Cl6 Cs1 In1 Sn1 in P312, trigonal
functional: r2SCAN+rVV10
energy offset between the first and second valence bands: 1.48 eV